Calculations on Mg solute in C1 W1 (space group P-6m2) (chemical potentials bounded by the elemental phases or spontaneous vacancy formation, competing compounds not considered) with DFT (r2SCAN) (remark: this method missed its lab check; may not be converged with the cell's size; this route is in doubt) yield an equilibrium activation energy for diffusion by the W vacancy mechanism, relative to its most stable site (W-rich limit) of 9.30 eV and an equilibrium Ea for W-vacancy-assisted diffusion from the ground-state site, C-rich of 8.84 eV.

Calculations on Cu solute in Si2 W1 (space group I4/mmm) (chemical potentials bounded by the elemental phases or spontaneous vacancy formation, competing compounds not considered) with DFT (r2SCAN) (remark: this method missed its lab check; may not be converged with the cell's size; this route is in doubt) yield an equilibrium activation energy for diffusion by the W vacancy mechanism, relative to its most stable site (W-rich limit) of 12.45 eV, an equilibrium Ea for Si-vacancy-assisted diffusion from the ground-state site, W-rich of 2.77 eV, an equilibrium Ea for W-vacancy-assisted diffusion from the ground-state site, Si-rich of 10.12 eV and an equilibrium activation energy for diffusion by the Si vacancy mechanism, relative to its most stable site (Si-rich limit) of 3.24 eV.